α-AlF3(01-12) at its sixfold site, reaction Al(py)* + 3 F* → Al vacancy + AlF3(py)(g) (py = pyridine) at a top Al atom (originally bonded to 6 F), 1.92 nm² cell / HSE06-D3(BJ)//r2SCAN+rVV10 (remark: not checked against measurements; a state may be metastable) / energy cost of releasing the etch product from the surface into the gas phase: 5.20 eV
protonolysis reaction PtF6 + (CH3)3CNH2 → Pt((CH3)3CNH)F5 + HF in the gas phase / ωB97X-D3(BJ) (remark: a species has a lower, rearranged form; a species is a high-lying triplet, not what would really form) / reaction entropy change ΔS at 298 K and a pressure of 1 bar: -2.0 J/(mol K) / ZPE correction to ΔH_rxn: -10.9 kJ/mol
β-Ga2O3 (C2/m), P on O's site, on the O site with 3 Ga neighbours at a mean 1.91 Å, net spin 0 μB at charge +1 and 1 μB at charge 0, in a metastable form at charge +1 / DFT-HSE06 (remark: one charge is never the lowest (negative U)) / offset ΔQ of the potential energy curve minima for charge states +1 and 0: 5.75 amu^½ Å / maximum atomic displacement between charge states +1 and 0: 0.89 Å
initially clean anatase TiO2(001) after adsorption of 3.1 HBr/nm², removal of one surface atom as H2O(g), simulation cell with a 1.28 nm² cross-section parallel to the surface / HSE06//r2SCAN+rVV10 (remark: not checked against measurements; a rebuilt layer, which a real surface needn't reach; an upper bound; the starting surface has a lower form) / energy of removal at the most favourable site found, using surface ligands where any are needed: 0.86 eV